DFT results

crystal, symmetry, case, method, result
C20H12Cd3N14S6, P-1, "(11-1) surface, top layer S, then S and HS", r²SCAN+rVV10, cleavage energy 15.2 meV/Å²; tensile surface stress averaged over directions 0.1 N/m
AlSbSe4, C2/m, -, r²SCAN+rVV10, layer work function 6.19 eV; layer thickness between outermost nuclei 3.15 Å; layer spacing in the crystal 6.19 Å; shortest contact between layers 3.71 Å